Calculated properties

one Se atom on free-standing graphene with a single C vacancy whose 3 rim atoms are replaced by N, where it comes down on the surface by r2SCAN+rVV10 (remark: within the noise) -> harmonic vib. freq. of the guest (3rd highest, fixed host) 99 cm^-1